Ti2SnN [R3m] / PET-MAD-S 1.6 (machine-learned potential) / volume per atom 14 A^3/atom
tetragonal Ti$_{4}$VIr$_{3}$ intermetallic [#139], (100) facet, thickness t = 10.8 Å / DFT (PBEsol) / net magnetization 0.1 μB per atom
tetragonal Br1 F1 Rb1 [#139] / SevenNet-l3i5 (machine-learned potential) / volume per atom 29 A^3/atom
tetragonal Fe$_{4}$Rh$_{5}$Cu intermetallic [#123], (101) facet, thickness t = 8.8 Å / r2SCAN+rVV10 / density of electronic states g(E) within roughly 0.2 eV on either side of the Fermi level 0.490 states/eV per atom / spin polarisation in the vicinity of the Fermi level -51.01 % / largest single-site spin moment (m$_{max}$) 3.524 μ_B
rock-salt SrO [Fm-3m], Ag substituting for Sr, 1 in 16 / HSE06 hybrid DFT / calculated widest band gap in the vicinity of the Fermi level 3.601 eV / calculated HOMO-LUMO gap 0.000 eV; vs measured: undoped SrO (Fm-3m): band gap = 5.8 eV
hexagonal titanium zinc nitride Ti$_{2}$ZnN [#194], Sb$_{Zn}$ center, 1 out of 8 / r2SCAN meta-GGA / substitutional energy -1.2 eV
In2GaAlSb4 [P-4m2] / r2SCAN meta-GGA / calculated widest band gap in the vicinity of the Fermi level 0.432 eV / calculated HOMO-LUMO gap 0.432 eV
tetragonal Sr$_{2}$Zn$_{3}$InAl$_{4}$ intermetallic [#115], neutral V$_{Zn}$ center (4-fold site), 30 atoms per supercell / HSE12s / density of electronic states g(E) within roughly 0.4 eV on either side of the Fermi level 0.310 states/eV per atom
Mg2La3Al7 [R-3m], neutral La vacancy (20-fold site), 48-atom cell / r2SCAN meta-GGA / average outward breathing displacement of the defect's nearest neighbours -0.030 Å / maximum displacement of a host atom from its unrelaxed position 0.207 Å
tetragonal Ge1 S1 Y1 [#129], (101) facet, thickness t = 13.7 Å / DFT-LDA / density of electronic states g(E) within roughly 0.2 eV on either side of the Fermi level 0.184 states/eV per atom
Hf2 S4 Te2 V1, N$_{S}$ center (next to 1 Hf and 2 V) in a sheet, 1 out of 12 / DFT (PBEsol) / vacuum work function 5.3 eV
ZrTa3Al2C2 [P3m1], (11-20) surface, 4.7 Å film / HISS / calculated band gap E$_{g}$ 0.0 eV
tetragonal Al1 In4 P3 Sb2 [#119] / r2SCAN+D3(BJ)-ATM / volume per atom 28 A^3/atom
trigonal B1 Ga2 P3 [#156], (11$\bar{2}$0) facet, thickness t = 3.6 Å / DFT (PBEsol) / surface energy σ 0.6 J/m²
tetragonal Cl4 Cs1 H2 Rb1 [#97], (100) facet, thickness t = 10.7 Å / HISS+SOC (remark: doubtful: it includes the strain energy of another functional's geometry) / surface energy σ 0.1 J/m²
ilmenite-type NaMnCl$_{3}$, (10$\bar{1}$1) facet, thickness t = 5.4 Å / PBEsol+DMFT / maximum PM-phase persistent d-shell moment 4.872 μ_B / largest equal-time local magnetic moment of any d shell 4.885 μ_B